PBE+D3(BJ) predicts that an atomically thin sheet of BiSb2ScTe6 (No. 6) (2 layers) has an average electron effective mass of 0.27 m0.

revPBE gives the (100) facet of zirconia (ZrO2) (No. 12) (19.0 Å film) (remark: doubtful: it includes the strain energy of another functional's geometry) a surface energy of 0.76 J/m^2. Experiment gives ZrO2 (monoclinic, P21/c) a mean surface energy of 3.4 J/m² (surface enthalpy, anhydrous surface, averaged over facets, calorimetry on nanoparticles).